Simulation summary

With r2SCAN, we obtain for AgCuZnSnTe$_4$ in I$\bar{4}$ a mass density of 5.91 g/cc, an energy relative to competing phases of 0 meV per atom and a cohesive energy of the solid of 2.85 eV atom⁻¹. With r2SCAN, we obtain for Mn$_5$Ga$_2$Si in Cmcm a mass density of 6.53 g/cc, an energy relative to competing phases of 29 meV per atom, a cohesive energy of the solid of 3.54 eV atom⁻¹ and a density of states at the Fermi level of 0.47 per eV per atom. Calculations on PrIrI in P$\bar{3}$m1 with r2SCAN+D4 yield a mass density of 8.06 g/cc, an energy relative to competing phases of -26 meV per atom and a density of states at the Fermi level of 0.29 per eV per atom. With r2SCAN, we obtain for SrPd$_2$Zn$_4$ in Pnma a mass density of 7.58 g/cc, an energy relative to competing phases of 58 meV per atom, a cohesive energy of the solid of 2.72 eV atom⁻¹ and a density of states at the Fermi level of 0.37 per eV per atom.